Simulation summary

The (101) surface of Cr4Ga in I4/m (7.9 Å film) was studied in hybrid DFT (HSE06) (remark: doubtful: it includes the strain energy of another functional's geometry), where its surface energy σ equals 3.0 J/m². the rhombohedral KGdS2 (11-20) surface in R-3m, #166 (4.0-Å-thick slab) was studied in DFT-PBEsol, where its surface energy σ equals 0.6 J/m². The (100) surface of Ag7Cu in Cmmm (7.8 Å film) was studied in DFT (LDA) (remark: doubtful: it includes the strain energy of another functional's geometry), where its surface energy σ equals 1.3 J/m². Within hybrid DFT (HSE06), the monoclinic Mg2ZnTe3 (010) surface in Cc, #9 (13.4-Å-thick slab) is found to have a surface energy σ of 0.3 J/m². Within r2SCAN+SOC, the (110) surface of Pt4Sn in I4/m (8.9 Å film) (remark: doubtful: it includes the strain energy of another functional's geometry) is found to have a surface energy σ of 1.8 J/m². Within DFT (r2SCAN), the tetragonal Ti2Ga3 (100) surface in P4/m, #83 (15.5-Å-thick slab) is found to have a surface energy σ of 1.7 J/m². Within DFT (r2SCAN), the trigonal SrFeO6I (11-20) surface in P312, #149 (5.2-Å-thick slab) (remark: not the ground state) is found to have a surface energy σ of 0.8 J/m². the monoclinic W4B3 (110) surface in C2/m, #12 (11.8-Å-thick slab) was studied in DFT (r2SCAN), where its surface energy σ equals 3.7 J/m².